Computed values

gas-phase ligand-exchange reaction TiHCl3 + AlH3 → TiH2Cl2 + AlH2Cl / r2SCAN-D4//ωB97X-D3(BJ) (remark: not checked against measurements) / enthalpy of reaction at 298 K: 41.4 kJ mol⁻¹
protolytic elimination of HF from RuHF4 + H2 to form RuH2F3 in the gas phase / PBE0-D3(BJ)//ωB97X-D3(BJ) (remark: the same calculation in ωB97M-V missed its lab check on transition metals' reaction enthalpies; a species has a lower, rearranged form; a species is a high-lying doublet, not what would really form) / enthalpy of reaction at 298 K: 86.5 kJ mol⁻¹
gas-phase ligand-exchange reaction ReF6 + SiH2Cl2 → ReHF5 + SiHCl2F / r2SCAN-D4//ωB97X-D3(BJ) (remark: not checked against measurements; strong spin-orbit coupling is left out) / enthalpy of reaction at 298 K: -42.4 kJ mol⁻¹
the gas-phase protolysis BF(CH3)2 + HF → BF2CH3 + CH4 / r2SCAN-D4//ωB97X-D3(BJ) / enthalpy of reaction at 298 K: -156.2 kJ mol⁻¹
the gas-phase oxidative addition IrH(CO)3 + Si2H6 → IrH(SiH3)2(CO)3 / ωB97M-V//ωB97X-D3(BJ) (remark: this method missed its lab check on transition metals' reaction enthalpies) / enthalpy of reaction at 298 K: -164.3 kJ mol⁻¹ / reaction Gibbs energy Δ_rG at 100 °C and 1 bar: -100.9 kJ mol⁻¹ / reaction Gibbs energy Δ_rG at 200 °C and 1 bar: -83.3 kJ mol⁻¹ / reaction Gibbs energy Δ_rG at 300 °C and 1 bar: -65.8 kJ mol⁻¹ / reaction Gibbs energy Δ_rG at 400 °C and 1 bar: -48.3 kJ mol⁻¹
gas-phase abstraction pathway from MoI4 + SiCl3 to MoI3 + SiCl3I / PBE0-D3(BJ)//ωB97X-D3(BJ) (remark: the same calculation in ωB97M-V missed its lab check on transition metals' reaction enthalpies) / enthalpy of reaction at 298 K: -73.1 kJ mol⁻¹
protolytic elimination of CH3OH from Hf(CH3O)2(OH)2 + H2O to form Hf(CH3O)(OH)3 in the gas phase / CCSD(T)//ωB97X-D3(BJ) (remark: the same calculation in ωB97M-V missed its lab check on transition metals' reaction enthalpies) / enthalpy of reaction at 298 K: 10.7 kJ mol⁻¹
gas-phase ligand-exchange reaction MoHCl3 + SiH4 → MoH2Cl2 + SiH3Cl / ωB97M-V//ωB97X-D3(BJ) (remark: not checked against measurements) / enthalpy of reaction at 298 K: 49.8 kJ mol⁻¹ / reaction Gibbs energy Δ_rG at 100 °C and 1 bar: 41.8 kJ mol⁻¹ / reaction Gibbs energy Δ_rG at 200 °C and 1 bar: 39.2 kJ mol⁻¹ / reaction Gibbs energy Δ_rG at 300 °C and 1 bar: 36.5 kJ mol⁻¹ / reaction Gibbs energy Δ_rG at 400 °C and 1 bar: 33.7 kJ mol⁻¹
bimolecular oxidative-addition reaction between Ru(CH2CHCH2)2(g) and H2O(g) producing RuH(CH2CHCH2)2(OH)(g) / ωB97M-V//ωB97X-D3(BJ) (remark: this method missed its lab check on transition metals' reaction enthalpies) / enthalpy of reaction at 298 K: -31.1 kJ mol⁻¹ / reaction Gibbs energy Δ_rG at 100 °C and 1 bar: 27.1 kJ mol⁻¹ / reaction Gibbs energy Δ_rG at 200 °C and 1 bar: 42.8 kJ mol⁻¹ / reaction Gibbs energy Δ_rG at 300 °C and 1 bar: 58.4 kJ mol⁻¹ / reaction Gibbs energy Δ_rG at 400 °C and 1 bar: 73.9 kJ mol⁻¹
gas-phase N2H4 addition to MoO2(acac)2 forming MoO(NH2NH)(acac)2(OH), acac: acetylacetonate / PBE0-D3(BJ)//ωB97X-D3(BJ) (remark: not checked against measurements) / enthalpy of reaction at 298 K: -15.0 kJ mol⁻¹
gas-phase ligand-exchange reaction SiH2(CH3)2 + AlH3 → SiH3CH3 + AlH2(CH3) / PW6B95-D3(BJ)//ωB97X-D3(BJ) (remark: not checked against measurements) / enthalpy of reaction at 298 K: -2.4 kJ mol⁻¹
the gas-phase silylation CoCl2 + Si2H6 → Co(SiH3)Cl + SiH3Cl / ωB97M-V//ωB97X-D3(BJ) (remark: not checked against measurements) / enthalpy of reaction at 298 K: 50.0 kJ mol⁻¹ / reaction Gibbs energy Δ_rG at 100 °C and 1 bar: 44.9 kJ mol⁻¹ / reaction Gibbs energy Δ_rG at 200 °C and 1 bar: 43.7 kJ mol⁻¹ / reaction Gibbs energy Δ_rG at 300 °C and 1 bar: 42.5 kJ mol⁻¹ / reaction Gibbs energy Δ_rG at 400 °C and 1 bar: 41.5 kJ mol⁻¹